Q: What does PBEsol give for LiNbO₃ [P2₁/c, No. 14] (+3% uniaxial strain along [010], other dimensions held) (remark: doubtful)?
A: The effective mass of electrons is 5.23 mₑ.